unsupported 8-cation-layer (010) slab cleaved from ferroelectric o-HfO$_2$ (Pca21), top and bottom surfaces each with 2 adsorbed H$_2$O per 26 Å² cell, polar direction c / HSE06 on r2SCAN+rVV10 geometries (remark: not checked against measurements; sensitive to the arrangement of H; the k-mesh can miss a band edge) / ionisation energy (mean of both faces) 8.08 eV / electron affinity (mean of both faces) 1.87 eV / calculated band gap (counting any surface states) 6.21 eV